According to PBEsol, Hg2AgAu (space group Pmm2) has a maximum distance from Ag to its first-shell neighbors of 3.058 Å. At the PBEsol level, Ag5In3Sb4 (space group Pmm2) (+1.6% biaxial strain in the (001) plane) shows a maximum distance from Ag to its first-shell neighbors of 3.370 Å and a lattice strain Δd/d_0 of the (001) planes of -2.439 %.